DFT results

harmonic transition-state theory on optB88-vdW//rev-vdW-DF2 gives SiH3CH3* → CH3* + SiH3* over CoSi(100) terminated by Co and Si, iPr-amd precoverage 1.3 nm⁻² (1.56 nm² cell, iPr-amd: N,N'-diisopropylacetamidinate) (remark: the same calculation in rev-vdW-DF2 missed its lab check on clean surfaces' barriers; the barrier may be too high, as the path starts above the reactants' lowest state) a log10 of the reverse rate constant in s⁻¹ at 300 °C, per site at unit coverages of 2.6 and a log10(reaction probability per collision from the gas) at 300 °C, site blocking by the layer ignored of -4.6. harmonic transition-state theory on rev-vdW-DF2 gives H2* → 2 H* on PF3-precovered Ru(0001) (2.9 PF3/nm²) (simulation cell of 1.02 nm² in the surface plane) (remark: this method missed its lab check on clean surfaces' barriers) a log10 of the reverse rate constant in s⁻¹ at 300 °C, per site at unit coverages of 8.1 and a log10(reaction probability per collision from the gas) at 300 °C, site blocking by the layer ignored of 0.0. harmonic transition-state theory on r2SCAN+rVV10//rev-vdW-DF2 predicts that the reaction HCl* → Cl* + H* on Si-terminated MnP-type RhSi(011) (axes b < a < c) precovered with 15.2 F per nm² (1.58 nm² cell) (remark: the same calculation in rev-vdW-DF2 missed its lab check on clean surfaces' barriers; the surface itself rearranges; the layer rearranges into a lower form than its reference; an adsorbed state may be short-lived; the layer has a lower arrangement that the search missed; may include a further rebuilding of the surface; the layer is metastable; only an estimate, as no saddle converged; may be too fast, as any rise to the separated fragments isn't counted; a reactant or product has no intact minimum) has a log10 of the reverse rate constant in s⁻¹ at 300 °C, per site at unit coverages of 7.3. harmonic transition-state theory on RPBE//rev-vdW-DF2 predicts that the reaction Al(CH3CH(CH2)CH3)3I* + Cu* → Al(CH3CH(CH2)CH3)2I* + Cu(CH3CH(CH2)CH3)* on Al/Cu-terminated θ-CuAl2(101) (remark: a bond is so stretched that an adsorbate may be little more than its pieces) has a log10 of the reverse rate constant in s⁻¹ at 300 °C, per site at unit coverages of 1.6. harmonic transition-state theory on RPBE//rev-vdW-DF2 gives the W(110) surface reaction step WF6(s) + AlH3(s) → WF5(s) + AlH3F(s), with (s) denoting an adsorbed surface species (remark: the path may rise further; only an estimate, as no saddle converged) a log10 of the reverse rate constant in s⁻¹ at 300 °C, per site at unit coverages of -11.6. harmonic transition-state theory on optB88-vdW//rev-vdW-DF2 predicts that the reaction Ni(EtCp)2* → Ni(cyclo[C(CHCH3)CHCHCHCH])(EtCp)* + H* on Al-terminated NiAl(100) (remark: the same calculation in rev-vdW-DF2 missed its lab check on barriers; a bond is so stretched that an adsorbate may be little more than its pieces) has a log10 of the reverse rate constant in s⁻¹ at 300 °C, per site at unit coverages of -21.9. harmonic transition-state theory on RPBE//rev-vdW-DF2 gives the reaction NiCl2* → NiCl* + Cl* on Ni-terminated δ-Ni2Si(100) (axes b < a < c) precovered with 5.7 I per nm² (1.05 nm² cell) (remark: the barrier may be too low, as DFT didn't follow the whole path) a log10 of the reverse rate constant in s⁻¹ at 300 °C, per site at unit coverages of 4.6 and a log10(reaction probability per collision from the gas) at 300 °C, site blocking by the layer ignored of 0.0. harmonic transition-state theory on RPBE//rev-vdW-DF2 gives the F-transfer step from adsorbed BH2F to the Pt(111) surface, BH2F* → BH2* + F* (remark: only an estimate, as no saddle converged; a reactant or product has no intact minimum) a log10 of the reverse rate constant in s⁻¹ at 300 °C, per site at unit coverages of 13.1. harmonic transition-state theory on RPBE//rev-vdW-DF2 predicts that the splitting of surface-bound SiH3CH3 into adsorbed SiH2CH3 and one hydrogen adatom on the silicon-terminated (111) face of C54-structure TiSi2 precovered with 8.8 extra silicon atoms per square nanometer (simulation cell of 1.36 nm² in the surface plane) has a log10 of the reverse rate constant in s⁻¹ at 300 °C, per site at unit coverages of -0.2 and a log10 of the reactive sticking coefficient at 300 °C of -13.0. harmonic transition-state theory on r2SCAN+rVV10//rev-vdW-DF2 predicts that SiH4(ads) → SiH3(ads) + H(ads) on Mo3Si(110) (Si termination, Si precoverage 17.7 nm⁻²) (simulation cell of 1.35 nm² in the surface plane) (remark: the same calculation in rev-vdW-DF2 missed its lab check on clean surfaces' barriers; the surface itself rearranges; the layer rearranges into a lower form than its reference; the saddle has no imaginary mode on a rigid slab; the search may have missed a lower arrangement of the layer) has a log10 of the reverse rate constant in s⁻¹ at 300 °C, per site at unit coverages of -1.6. harmonic transition-state theory on optB88-vdW//rev-vdW-DF2 gives the formation of Al(CH3CH(CH2)CH3)2F* and RuF4* from Al(CH3CH(CH2)CH3)2* and RuF5* on the Al termination of RuAl(100) (remark: the same calculation in rev-vdW-DF2 missed its lab check on barriers; only an estimate, as no saddle converged) a log10 of the reverse rate constant in s⁻¹ at 300 °C, per site at unit coverages of -10.9. harmonic transition-state theory on RPBE//rev-vdW-DF2 predicts that the reaction Al(CH3CH(CH2)CH3)3Cl* + Co(tmeda)Cl* → Co(CH3CH(CH2)CH3)(tmeda)Cl* + Al(CH3CH(CH2)CH3)2Cl* on Al/Co-terminated CoAl(110) (tmeda: tetramethylethylenediamine) (remark: a bond is so stretched that an adsorbate may be little more than its pieces; only an estimate, as no saddle converged) has a log10 of the reverse rate constant in s⁻¹ at 300 °C, per site at unit coverages of -10.5. harmonic transition-state theory on r2SCAN+rVV10//rev-vdW-DF2 gives the reaction Ir(EtCp)(cod)* → Ir(cyclo[C(CHCH3)CHCHCHCH])(cod)* + H* on Al/Ir-terminated IrAl(110) (cod: 1,5-cyclooctadiene) (remark: the same calculation in rev-vdW-DF2 missed its lab check on barriers; an adsorbate's ring lies on the surface, and has nearly left its metal) a log10 of the reverse rate constant in s⁻¹ at 300 °C, per site at unit coverages of -7.6. harmonic transition-state theory on rev-vdW-DF2 predicts that the reaction SiI3OCH3* → SiI2OCH3* + I* on Si-terminated NbSi2(10-12) precovered with 11.7 O per nm² (1.53 nm² cell) (remark: this method missed its lab check on clean surfaces' barriers; the surface itself rearranges; the layer rearranges into a lower form than its reference; the layer rearranges into a higher form than its reference, and a lower one may exist; the layer has a lower arrangement that the search missed; may include a further rebuilding of the surface) has a log10 of the reverse rate constant in s⁻¹ at 300 °C, per site at unit coverages of -4.8. harmonic transition-state theory on optB88-vdW//rev-vdW-DF2 predicts that the reaction Si2H6* → SiH3SiH2* + H* on Si-terminated tetragonal MoSi2(112) precovered with 1.8 C6H6 per nm² (1.65 nm² cell) (remark: the same calculation in rev-vdW-DF2 missed its lab check on clean surfaces' barriers; an adsorbed state may be short-lived; DFT didn't follow the whole path) has a log10 of the reverse rate constant in s⁻¹ at 300 °C, per site at unit coverages of 2.8.